First-principles data

According to r2SCAN+rVV10, a rhombohedral CaGa2As2(10-14)/tetragonal BaTiO3(100) stack has a work of separation of 1.24 J/m2, a shortest interatomic distance across the interface of 2.14 Å and an interface dipole Δ of -0.17 eV.

At the r2SCAN+rVV10 level, a C49 ZrSi2(001)/β-TeO3(11-20) stack shows a shortest interatomic distance across the interface of 1.64 Å and an interface dipole Δ of -2.15 eV.

At the r2SCAN with HSE06 band edges level, a ZrMo2 contact on 4H-SiC(000-1) (remark: this method failed its lab check) shows an n-type Schottky barrier height of 1.62 eV and a p-type Schottky barrier height of 1.52 eV.

At the r2SCAN+rVV10 with HSE06 band edges level, rock-salt MgO(100) covered by cubic TaIr3(100) (remark: this method failed a lab check: a barrier's change between two metals on one substrate) shows an n-type Schottky barrier height of 2.80 eV and a p-type Schottky barrier height of 3.89 eV.